RPBE on rescaled r2SCAN geometries predicts that a free-standing 1.1 nm thick (100) film of CuAl2 (I4/mcm) (11 atomic layers, both faces Al-terminated and cut 1.09 Å above the next Al layer, with 3.5 F atoms/nm² adsorbed in an ordered layer on the top face) (remark: not checked against measurements; partly reconstructed from the ideal cut) has an adsorption energy per F atom (against ½ F2, negative if bound, without zero-point energy) of -4.41 eV.